First-principles data

Task: estimate the HISS result for tetragonal LuTiSn (P4/nmm, #129).
Answer: calculated band gap 0.00 eV

Q: What does HISS give for cubic AgCu (Pm-3m, #221)?
A: The calculated band gap is 0.00 eV.

Q: What does r²SCAN give for monoclinic Mg2SiTeSe3 (Cm, #8)?
A: The calculated band gap is 2.74 eV.

Q: What does r2SCAN+SOC give for orthorhombic IrAl5 (Pmmm, #47)?
A: The calculated band gap is 0.00 eV.

Task: estimate the PBEsol+D3(BJ) result for AgHgPTe4 (Pc).
Answer: calculated band gap 0.41 eV

Q: What does HSE give for tetragonal Cd2GeSiAs4 (I-4, #82)?
A: The calculated band gap is 0.92 eV.

Task: estimate the DD-r2SCANH result for ScAlN2 (P4/mmm) (+2.4% biaxial strain in the (001) plane).
Answer: calculated band gap 1.92 eV

Q: What does OFR2 give for CaLaPd2As2 (P-3m1) (+1.2% uniaxial strain along [11-20])?
A: The calculated band gap is 0.00 eV.

Task: estimate the r2SCAN+D4 result for monoclinic Cs2Au2Zn2TeSe3 (Cm, #8).
Answer: calculated band gap 2.17 eV

Q: What does B3PW91 give for cubic K2SBr6 (Fm-3m, #225)?
A: The calculated band gap is 2.63 eV.

Task: estimate the evGW0@PBEsol result for CuBC4N4 (P-43m).
Answer: calculated band gap 5.78 eV

Task: estimate the r²SCAN result for Zr6Al2P (P-62m).
Answer: calculated band gap 0.00 eV

Task: estimate the HSE result for Li2CaMgBr4Cl2 (P1).
Answer: calculated band gap 5.86 eV

Q: What does HSE give for rhombohedral Cd3HgS4 (R3m, #160)?
A: The calculated band gap is 1.44 eV.

Q: What does HSE give for rhombohedral Ag2Pd3Sn2 (R3m, #160)?
A: The calculated band gap is 0.00 eV.

Q: What does HLE17 give for rhombohedral InGeSbSe4 (R3m, #160) ([11-20]–[0001] shear strain: +6.75%)?
A: The calculated band gap is 0.15 eV.

Task: estimate the r2SCAN+D3(BJ)-ATM result for Ru4Zn2SnGe (P4/mmm) (on the lattice of Ru4Zn2GaGe).
Answer: calculated band gap 0.00 eV

Task: estimate the r²SCAN result for Ba2Y2AgAuSe2Te4 (Amm2).
Answer: calculated band gap 0.98 eV

Task: estimate the HSE result for tetragonal Rb2ZnGeSe4 (I-42m, #121) ((100)-plane biaxial strain: -2%).
Answer: calculated band gap 2.67 eV

Q: What does evGW0@r2SCAN give for cubic Rb2LiAsF6 (Fm-3m, #225)?
A: The calculated band gap is 7.74 eV.

Q: What does HSE give for InSb-I (uniaxially strained by +3.6% along [110]) (remark: doubtful: the gap is so narrow that the bands may be crossed or inverted)?
A: The calculated band gap is 0.12 eV.
As measured, unstrained InSb (zincblende, F-43m) has a band gap of 0.17 eV (300 K).

Q: What does LDA give for orthorhombic TiS3 (Cmcm, #63) ((010)-plane biaxial strain: -0.75%) (remark: doubtful: the gap is so narrow that the bands may be crossed or inverted)?
A: The calculated band gap is 0.03 eV.
Experimentally, unstrained TiS3 (P21/m) has a band gap of 1.3 eV.

Task: estimate the r2SCAN+SOC result for orthorhombic TiWRu2 (Cmcm, #63).
Answer: calculated band gap 0.00 eV

Q: What does HSE give for tetragonal Pb3STe2 (I4/mmm, #139)?
A: The calculated band gap is 0.69 eV.